Calculated properties

Zr6CCl14 (space group Cmce, #64) was studied in r²SCAN, where its distance to the next valence band equals 0.00 eV.
C9H9NO2S (space group P-1) was studied in r2SCAN+rVV10, where its distance to the next valence band equals 0.03 eV.
Within r²SCAN, CaSiF6·2H2O (space group P21/c, #14) is found to have a distance to the next valence band of 0.00 eV.
Within r2SCAN+rVV10, PbBiBS4 (space group P21, #4) is found to have a distance to the next valence band of 0.04 eV.